Computed values

r²SCAN+rVV10 predicts that InGa2Te3 (space group C2/m) has an energy of formation of -0.42 eV per atom.
r²SCAN gives Li6BaCa3P2N8 (space group P21/c) a volume of 12.7 Å³ per atom.
r²SCAN+U gives molybdenum oxide (MoO2) (space group No. 60) a density of 6.14 g/cm³, an energy above competing phases of 49 meV/atom and a states at Fermi level of 0.04 per eV per atom. In experiments on MoO2 (P21/c), the density is 6.47 g/cm³ (given as specific gravity).
r²SCAN gives praseodymium iridium hydride (PrIrH6) (space group No. 166) a volume of 9.2 Å³ per atom.